First-principles data

DFT-PBEsol predicts that the (0001) surface of alpha-Zr (slab thickness = 15.4 Å) has a density of states N(E) averaged over approximately E<sub>F</sub> ± 0.2 eV of 1.295 states/eV per atom.
optB86b-vdW gives Ga substituting for Al in B20 PtAl in P213 (12.5% Ga) a density of states N(E) averaged over approximately E<sub>F</sub> ± 0.4 eV of 0.186 states/eV per atom.
DFT-PBEsol predicts that a Se atom occupying a C lattice site (site 3 of 3) in rhombohedral C<sub>5</sub>MoZr<sub>4</sub> in R-3m (Se doping level: 20%) has a density of states N(E) averaged over approximately E<sub>F</sub> ± 0.4 eV of 0.457 states/eV per atom.
MS2 gives the (001) surface of rock-salt BiSc (slab thickness = 14.9 Å) (remark: doubtful: it includes the strain energy of another functional's geometry) a surface energy per unit area of 0.60 J/m^2.
DFT (LDA) gives the (100) surface of tetragonal C<sub>5</sub>HfSi<sub>4</sub> in I-4 (slab thickness = 3.5 Å) a workfunction of 4.59 eV.
DFT (LDA) gives the (100) surface of Ti2CN in Pmmn (9.0 Å film) a density of states N(E) averaged over approximately E<sub>F</sub> ± 0.2 eV of 0.435 states/eV per atom.
PBE+D3 predicts that the (100) surface of tetragonal AlNO<sub>4</sub> in I-4 (slab thickness = 9.2 Å) has a surface energy per unit area of -0.58 J/m^2.
WC gives the (100) surface of orthorhombic MnO<sub>4</sub>V in Pmn2<sub>1</sub> (slab thickness = 4.3 Å) (remark: doubtful: it includes the strain energy of another functional's geometry) a surface energy per unit area of 1.25 J/m^2.
RPBE gives the (11-20) surface of rhombohedral CGeSn<sub>2</sub> in R3m (slab thickness = 7.9 Å) (remark: doubtful: it includes the strain energy of another functional's geometry) a surface energy per unit area of 0.39 J/m^2.
DFT (LDA) predicts that a neutral Cl vacancy defect in trigonal AsCa<sub>2</sub>Cl in P3m1 (simulation box of 36 atoms) (remark: doubtful: a missing or small moment may come from starting with too little spin, or none) has a total magnetization of the cell of 0.000 μB and a largest on-site spin moment of 0.000 μB.
DFT-r2SCAN predicts that G-phase Al<sub>12</sub>Mn has a unit-cell edge length a of 7.408 Å. Experiment gives it a = 7.5 Å (1/0 cubic approximant).
DFT-PBEsol predicts that a 2D form of As<sub>3</sub>C<sub>4</sub>PTe<sub>2</sub> has a calculated band gap of 0.00 eV.
DFT-PBEsol gives a neutral C vacancy defect in a sheet of CGe (simulation box of 32 atoms) an out-of-plane distance between the outermost atoms of 1.018 Å, an average outward breathing displacement of the defect's nearest neighbours of -0.136 Å and a maximum change in position of a host atom of 0.775 Å.
DFT-r2SCAN gives the (10-10) surface of InAlAs2 in P-3m1 (13.3 Å film) a density of states N(E) averaged over approximately E<sub>F</sub> ± 0.2 eV of 0.397 states/eV per atom.
PBE+D3 predicts that the (110) surface of cubic AlN in F-43m (slab thickness = 9.3 Å) has an electron affinity χ of 3.06 eV. Measurements on AlN (P63mc) find an electron affinity of 1.9 eV.
PBE+D3(BJ) gives a Cl atom occupying a Se lattice site in trigonal NbS<sub>7</sub>SeTa<sub>3</sub> in P3m1 (1 out of 4) an energy of substitution of -1.07 eV.